Simulation summary

| formula | case | method | remark | k_stretch(Al–As) for the 4 nearest As atoms [eV/Å²] |
|---|---|---|---|---|
| ZB InAs | Al-on-In substitution, electrically neutral | r²SCAN | the host's gap nearly or wholly closes in this functional | 4.9 |